Simulation summary

Formula & Space group & Case & Theory & Surface formation energy [J/m²] \\
\hline
Co$_{3}$Ta$_{2}$Si & P6$_{3}$/mmc & (11$\bar{2}$3) facet & r²SCAN & 2.92 \\
B2 RuGa & Pm-3m & (110) surface & r²SCAN & 1.88 \\